First-principles data

Crystal & Symmetry & Case & Method & Remark & Result \\
\hline
4H-silicon carbide & - & ($\mathrm{Sc_{Si}}$ + $\mathrm{Si_{C}}$) complex, 4H polytype, charge 0, spin 1/2, on the quasi-cubic site of C and the quasi-cubic site of Si, about C3v symmetry, nucleus: C with 4 Si at 1.87 to 1.90 Å, 3.22 Å from the atom with the most spin, mean of 3 alike & r2SCAN on HSE06 geometries & - & Voronoi spin population of the atom 0.034 electrons \\
single Mg adatom at an A step (with a square microfacet) of Pt(111) & - & - & transition-state theory on RPBE with PBEsol's prefactor & the same calculation in r2SCAN+rVV10 missed its lab check on barriers & on-terrace surface-diffusion hopping rate per path at 25 °C 3.3e+10 s⁻¹; on-terrace surface-diffusion hopping rate per path at 100 °C 8.3e+10 s⁻¹ \\
silicon vacancy (V_Si) in the vicinity of the Si(001)-Si$_{4}$O$_{5}$N$_{2}$ interface & - & on the Si side, 7.7 Å from interface 1, site with 4 Si nearest neighbors, Fermi level at the Si valence band maximum, Si reservoir & HSE & one site in one model; a broken-symmetry spin state; not checked against measurements & formation energy for a defect charge of 0 3.94 eV \\
Al(CH$_{3}$)$_{3}$ on Al-terminated Al$_{3}$Ta(110) with a preadsorbed CH$_{3}$O density of 8.6 × 10¹⁴ cm⁻² & - & A = 1.4 nm² & rev-vdW-DF2 & this method missed its lab check on clean surfaces; an adsorbed state may be short-lived; the layer has a lower arrangement that the search missed; it binds differently on the clean surface & adsorption energy difference from the bare surface (positive if weaker) 0.72 eV \\
gas-phase oxidative addition of CH$_{3}$OH to [Rh(acac)(cod)] to give [RhH(CH$_{3}$O)(acac)(cod)] & - & acac: acetylacetonate, cod: 1,5-cyclooctadiene & ωB97M-V//ωB97X-D3(BJ) & this method missed its lab check on transition metals' reaction enthalpies; a species has a lower, rearranged form & ΔH$_{rxn}$ at 298 K 93.4 kJ/mol; ΔG of reaction at 100 °C and 1 bar 159.9 kJ/mol; ΔG of reaction at 200 °C and 1 bar 178.0 kJ/mol; ΔG of reaction at 300 °C and 1 bar 195.9 kJ/mol; ΔG of reaction at 400 °C and 1 bar 213.6 kJ/mol \\
hydroxylated (001) surface of anatase TiO$_{2}$ with 4.7 terminal OH groups per nm² & - & C atom (in C8H26N4Zr; bonded to 3 H and N; one of 8 alike) of reacted Zr(NMe2)4 (turned into C8H26N4Zr (with H2 from the slab, on O)), areal coverage of 0.78 per square nanometer & r2SCAN ΔSCF on r2SCAN+rVV10 geometries & its lab check passed, but had no case like this; the real surface's full reconstruction is left out; other products may be lower & C 1s binding energy (referenced to the vacuum level of the adsorbate-free surface, calibrated to one measured line) 291.20 eV \\
SiBCN glass (H atomic fraction 8%, model stoichiometry Si$_{28}$B$_{24}$N$_{54}$C$_{8}$H$_{10}$) & - & reaction Si-C + CH3OH → Si-OCH3 + H-C of one molecule with one Si-C bond, at one 1.77 Å bond picked for a low product, with the attacked Si bonded to 2 N and 1 C, and the leaving C to 1 B and 2 Si at angles of 110° and 117° to the bond, before the molecule comes & r2SCAN+rVV10 & the glass is a bond-switching model & attacked-Si Bader charge 2.78 e; leaving C Bader charge -2.62 e \\
a single Ru adatom on bare GaAs(110) & - & - & r2SCAN+rVV10 & this method missed its lab check on barriers; the adatom is metastable, as it's lower once it enters or rearranges the surface; it may sink or react before it hops; a lower route may have been missed; it lies within the top layers, so is no ordinary adatom; the saddle lies beneath the surface; functionals disagree on its spin & hopping diffusion barrier along the second easiest direction 1.192 eV \\
AlN (aluminum nitride) & - & ($\mathrm{Hf_{Al}}$ + $\mathrm{v_{N}}$) complex, lowest formation energy configuration for each q & DD-r2SCAN & not checked against measurements & defect relaxation volume for q = 0 5.9 Å3; slope of the defect formation energy versus biaxial strain in the (001) plane (tensile positive) for charge state 0 -156 meV/%; minimum ∂E$_{form}$/∂ε over orientations, uniaxial tension along [100] with lateral relaxation, charge state 0 -97 meV/%; rate of change of the formation energy with uniaxial-stress tensile strain along [100], q = 0, highest value over orientations -35 meV/% \\
ruthenium on Co sites in the B20 CoSi(001) / Ti-terminated TiN(111) coincidence interface & - & interfacial solute density of one atom per 1.15 nm², 6:15 surface cells in coincidence at 0°, TiN side strained by 1.5% and -2.4% & RPBE & the same calculation in r2SCAN missed its lab check; an idealized interface, with no sites tried inside the TiN; the interface was relaxed in a higher electronic state; the conductor would break within itself first & ΔW$_{sep}$ per solute atom (Rice-Wang), solute on the CoSi fracture surface, negative for embrittlement 0.29 eV \\
molybdenum interstitial in amorphous GeS$_{2}$ & - & mean of per-cell minimum-energy sites & DD-PBE0 on r2SCAN geometries & not checked against measurements; a learned potential made the glass; the guest binds to a flaw of the glass in some cells; this method may prefer other sites & (3+/+) transition level above the valence band 0.32 eV \\
(1,5-cyclooctadiene)(ethylcyclopentadienyl)iridium adsorbed on bare Ir(111) & - & 0.63 intact molecules per nm² & rev-vdW-DF2 & the same calculation in r2SCAN+rVV10 missed its lab check; partly dissociated, with a bond stretched by over 18% & electronic adsorption energy ΔE$_{ads}$, exothermic negative -1.42 eV \\
CH$_{3}$OH* → CH$_{2}$OH* + H* on Rh(111) precovered with 3.0 PF$_{3}$/nm² & - & A = 1.01 nm² & RPBE//rev-vdW-DF2 & - & activation energy from the adsorbed reactant 0.87 eV; activation energy of the reverse reaction from the separately adsorbed products 0.73 eV; transition-state destabilization relative to the clean surface, both energies referenced to the gas (positive = less stable) -0.02 eV \\
reaction Al(C$_{2}$H$_{5}$)$_{3}$Cl* → Al(C$_{2}$H$_{5}$)$_{2}$Cl* + C$_{2}$H$_{5}$* on Al/Cu-terminated η2-CuAl(001) (axes b < c < a) & - & - & RPBE//rev-vdW-DF2 & - & activation energy from the adsorbed reactant 0.58 eV \\
a-In–Ga–Zn–O with cation ratio In:Ga:Zn = 2:1:3 & - & O atom (bonded to 2 In and 2 Zn; 2.68 Å from the defect) at an O vacancy holding two H (charge 0; as two H on metals; the missing O was bonded to 1 Ga and 3 Zn; nearest metals Zn at 1.9 Å, Zn at 2.0 Å, Zn at 2.5 Å, Ga at 3.2 Å and Zn at 3.3 Å) & HSE06 on r2SCAN geometries & such values missed their lab check; a learned potential made the glass & ¹⁷O quadrupolar coupling constant C_Q 3.30 MHz \\
wurtzite GaN & P63mc & W on Ga's site, charge +1, spin 1, about C3v symmetry, nucleus: N with 1 W at 1.98 Å and 3 Ga at 1.98 to 1.99 Å, 1.98 Å from the atom with the most spin, mean of 3 alike & HSE & - & PAW-sphere p spin population of the atom 0.005 electrons \\
a-In–Ga–Zn–O with cation ratio In:Ga:Zn = 1:1:4 & - & H atom (of a hydroxyl; nearest O at 0.986 and 1.82 Å; its O has Ga at 1.87 Å (which has 4 O), Zn at 2.10 Å (4 O), Zn at 2.25 Å (4 O)) at interstitial H (charge -1; as a hydroxyl; nearest metals Ga at 2.4 Å, Ga at 2.6 Å, Ga at 2.6 Å, Zn at 2.7 Å and Zn at 2.8 Å) & r²SCAN & such values missed their lab check, which had only other elements; a learned potential made the glass; it may ionize in a larger cell; metals trap two of the electrons, and in HSE06 such forms are almost never as stable as charge +1; includes a lasting rearrangement of the glass & ²H NMR quadrupolar coupling parameter C_Q 0.226 MHz; quadrupole asymmetry parameter η 0.08 \\
F-43m phase of GaSb with Zn-for-Ga substitution at 6.25% of the Ga positions (doping level 1.1×10²¹ cm⁻³) & - & periodic impurity array (q = 0), undoped r2SCAN+rVV10 latt. params., w/o SOC & LAK on r2SCAN geometries & the same calculation in HSE06 missed its lab check & calculated energy gap change due to doping, between the band edges of host character -0.004 eV \\
Ge (germanium) & - & ($\mathrm{In_{Ge}}$ + $\mathrm{v_{Ge}}$) complex, at the measured lattice, charge 0, spin 1/2, about C2h symmetry, nucleus: Ge with 4 Ge at 2.44 to 2.45 Å, 4.13 Å from the atom with the most spin, mean of 4 alike & HSE & probably depends on the cell's size; sensitive to the k-mesh & Voronoi spin population of the atom 0.019 electrons; s-orbital spin population in the atom's PAW sphere 0.003 electrons; PAW-sphere p spin population of the atom 0.010 electrons \\
C & Fd-3m & B on C's site next to Ge on C's site, charge 0, spin 1/2, about C3v symmetry, nucleus: C with 4 C at 1.52 to 1.55 Å, 5.35 Å from the atom with the most spin, mean of 3 alike & r2SCAN on HSE06 geometries & in a test radical the isotropic part was over 25% off the all-electron value & isotropic HFCC for ¹³C 3.70 MHz; b(¹³C) (where A∥ = a + 2b) 1.11 MHz \\
bare InP(110) & - & I atom (in H2ISi; bonded to Si, and to In of the surface) of reacted SiH2I2 (split into H2ISi (on In and P) and I (on In)), coverage 0.68 per nm² & r2SCAN ΔSCF on r2SCAN+rVV10 geometries & its lab check passed, but had no case like this; other products may be lower & I 3d5/2 binding energy (referenced to the vacuum level of the adsorbate-free surface, calibrated to one measured line) 625.49 eV \\
Si-H scission by HF (aq., SiH(SiH$_{3}$)$_{2}$-H cluster for Si) & - & 2 extra explicit H2O, [etchant] = 1 M, associative pathway & ωB97M-V/C-PCM//B3LYP-D4 & this method missed its lab check; the change with temperature is unreliable & log10 of the pseudo-first-order Eyring rate constant per bond in s⁻¹ at 80 °C and 1 mol/L etchant -9.2 \\
CoSi & P213 & B20 structure, in tension along [110], other stresses relaxed & RPBE & - & tensile stress (true) at 13.5% extension 22.8 GPa; tensile stress (true) at 15% extension 22.2 GPa \\
amorphous Ga-Zn mixed oxide with a molar Ga-to-Zn ratio of 1:5 & - & O atom (neighbours Ga at 1.81 Å (which has 4 O), Zn at 1.95 Å (4 O), Zn at 1.95 Å (4 O); 3.18 Å from the defect) at an O vacancy holding one H (charge +1; as H on metal; the missing O was bonded to 1 Ga and 3 Zn; nearest metals Zn at 1.7 Å, Zn at 2.1 Å, Zn at 2.2 Å, Ga at 3.0 Å and Zn at 3.4 Å) & LAK ΔSCF on r2SCAN geometries & not checked against measurements; a learned potential made the glass; without the cell's charged background, about 0.2 eV higher per unit of positive charge & ΔE$_{B}$(O 1s) with respect to the pristine-film O average -0.33 eV \\